DFT results

[PBE+D3] tenorite (cupric oxide) (remark: the same as without the splitting, since it is a metal in PBE+D3): highest Γ-point phonon frequency including LO-TO splitting = 530 1/cm
[revPBE] diamond-cubic Ge (Fd-3m) (remark: the same as without the splitting, since it has no polar mode): highest Γ-point phonon frequency including LO-TO splitting = 268 1/cm; vs expt.: zone-centre LO phonon = 303 cm⁻¹ (298 K)
[DFT (r2SCAN)] geikielite (MgTiO3) (R-3): highest Γ-point phonon frequency including LO-TO splitting = 815 1/cm
[DFT (PBE)] K3GdF6 (potassium gadolinium fluoride) (P21/c, No. 14): highest Γ-point phonon frequency including LO-TO splitting = 437 1/cm
[DFT (r2SCAN)] chalcopyrite zinc germanium phosphide (I-42d, No. 122): highest Γ-point phonon frequency including LO-TO splitting = 401 1/cm
[HSEsol] zircon-type holmium phosphate: highest Γ-point phonon frequency including LO-TO splitting = 1222 1/cm
[r2SCANh] ZrSiS (P4/nmm) (remark: the same as without the splitting, since it is a metal in r²SCANh): highest Γ-point phonon frequency including LO-TO splitting = 344 1/cm
[r2SCAN+rVV10] LaVO4 (P21/c): highest Γ-point phonon frequency including LO-TO splitting = 949 1/cm